First-principles data

1. c-Si, point defect Sc_i, charge +1, spin 1, about C3v symmetry, nucleus: Si with 4 Si at 2.32 to 2.35 Å, 4.83 Å from the atom with the most spin, mean of 3 alike: HSE06 (remark: the ground state is unsure) N↑ − N↓ in the atom's Voronoi cell 0.004 electrons, site-projected net spin of s character (PAW sphere) 0.002 electrons, p-orbital spin population in the atom's PAW sphere -0.003 electrons, d-orbital spin population in the atom's PAW sphere 0.001 electrons